First-principles data

Formula	Symmetry	System	Functional	Remark	Result
monoclinic BiSe$_{4}$Tl$_{5}$	C2/m, No. 12	(100)-oriented surface, 8.4 Å film	HSE06	-	surface formation energy 0.06 J/m2
hexagonal NiSn	P6$_{3}$/mmc, No. 194	(10-10)-oriented surface, 13.6 Å film	r²SCAN+rVV10	-	average DOS within approximately ±0.2 eV of the Fermi level 0.531 states/eV per atom
triclinic Hf$_{3}$Se$_{5}$Sn$_{2}$Te$_{5}$	P1, No. 1	-	HSE06+D3(BJ)	-	average DOS within approximately ±0.4 eV of the Fermi level 0.102 states/eV per atom
orthorhombic B$_{4}$Mn$_{3}$	Immm, No. 71	-	PBEsol	-	net spin moment 0.65 μ_B/atom
CoSeBr	C2/m	-	r²SCAN+rVV10	-	average volume per atom 20.7 Å3/atom
monoclinic O$_{4}$SSe$_{3}$Te$_{4}$	Cm, No. 8	-	HSE06+D3	-	ρ 5.566 g/cm³; average nearest-neighbor distance 2.127 Å; unit cell dimension a 8.875 Å; length of lattice vector b 7.251 Å; cell parameter along the c axis 8.545 Å; cell angle beta (conventional cell) 113.8 deg
orthorhombic N$_{2}$OTaY	Pmc2$_{1}$, No. 26	-	WC	doubtful	electron effective mass 1.05 m₀
cubic Ge$_{6}$Hf$_{4}$Ru$_{7}$	Im-3m, No. 229	point defect Nb$_{Hf}$, 1 in 8	r2SCAN	-	average DOS within approximately ±0.4 eV of the Fermi level 0.494 states/eV per atom
Hf4ZrS2Se8	P3m1	neutral Se vacancy (site 6 of 8), 45-atom cell	r²SCAN+D3(BJ)	doubtful	total magnetization of the cell 0.043 μB; max. atomic spin moment m$_{s}$ 0.025 μB
rhombohedral BeSSe$_{3}$Zn$_{3}$	R3m, No. 160	-	PET-MAD-S 1.6 (machine-learned potential)	-	Hill shear modulus 36.76 GPa; E$_{Hill}$ 93.32 GPa; highest Gamma-point phonon wavenumber of the calculated cell 484.2 cm⁻¹; mixing enthalpy with respect to P-43m BeZn$_{3}$Se$_{4}$ and P-43m BeZn$_{3}$S$_{4}$ 8.521 meV atom⁻¹; ν$_{VRH}$ 0.269; v$_{L}$ (polycrystal) 4.918 km s⁻¹
monoclinic Pb$_{5}$Se$_{2}$Sn$_{2}$Te$_{5}$	Cm, No. 8	point defect Ga$_{Pb}$ (site 5 of 5), 1 in 15	LDA	doubtful: it includes the strain energy of another functional's geometry	energy of substitution 0.57 eV
D019 WIr3	P63/mmc	Co substituting for Ir, 1 in 18	HSE06	-	energy of substitution 1.40 eV
tetragonal ordered In$_{0.75}$Ga$_{0.25}$N	I-42m, No. 121	-	LDA	-	average volume per atom 14.0 Å3/atom
PdZrAs2	P4/nmm	(100) surface, 13.5 Å film	r²SCAN+SOC	-	average DOS within approximately ±0.2 eV of the Fermi level 0.544 states/eV per atom
tetragonal CuGa$_{2}$LaZn	I-4m2, No. 119	neutral point defect Vac$_{Cu}$, 25-atom cell	r2SCAN	-	average DOS within approximately ±0.4 eV of the Fermi level 0.421 states/eV per atom
SnTaTi	-	film, in (001) orientation,, about 7 Å thick	PBEsol+DMFT	-	largest persistent d-electron local moment in the paramagnet 0.230 μB; maximum short-time (τ = 0) d-shell moment 1.655 μB; m*/m$_{band}$ 1.170